Within HSE12s, Al5CdCo6Si3 (space group C2/m, no. 12) (two dopants in close proximity) is found to have an electronic density of states near the Fermi level (within about 0.4 eV) of 0.456 states/eV per atom.
N_S (site 1 of 3) in Pt3S3Se5V (space group Cm, no. 8) (N doping level: 16.7%) was studied in rVV10, where its electronic density of states near the Fermi level (within about 0.4 eV) equals 0.351 states/eV per atom, its electron spin polarization in an energy window around EF equals 27.58 %, its net magnetic moment of the simulation cell (spin only) equals 1.109 μB and its maximum site-projected spin moment equals 0.683 μB.
Neutral V_Ba in Ag4BaMg2 (space group I4/mmm, no. 139) (28-atom simulation cell) was studied in HSE06, where its electronic density of states near the Fermi level (within about 0.4 eV) equals 0.320 states/eV per atom.
Neutral V_Fe (site 1 of 3) in Fe3PdTi4 (space group P4/mmm, no. 123) (32-atom simulation cell) was studied in r²SCAN+rVV10 (remark: doubtful), where its electronic density of states near the Fermi level (within about 0.4 eV) equals 0.721 states/eV per atom, its electron spin polarization in an energy window around EF equals -8.06 %, its net magnetic moment of the simulation cell (spin only) equals 3.422 μB and its maximum site-projected spin moment equals 2.014 μB.
N substituting for C (site 3 of 5) in Nb2Si3C5 (space group P3m1) (1 in 20) was studied in PBEsol, where its electronic density of states near the Fermi level (within about 0.4 eV) equals 0.342 states/eV per atom.
Within LAK, Cd substituting for Ga in Zr2GaC (space group R-3m) (25% Cd) is found to have an electronic density of states near the Fermi level (within about 0.4 eV) of 0.372 states/eV per atom.
Within WC, neutral V_Si (5-fold site) in Ba2Ga4Si3Zn (space group P-4m2, no. 115) (30-atom simulation cell) is found to have an electronic density of states near the Fermi level (within about 0.4 eV) of 0.366 states/eV per atom.
Neutral V_Ge in GeW3 (space group Pm-3n, no. 223) (32-atom simulation cell) was studied in rev-vdW-DF2, where its electronic density of states near the Fermi level (within about 0.4 eV) equals 0.442 states/eV per atom.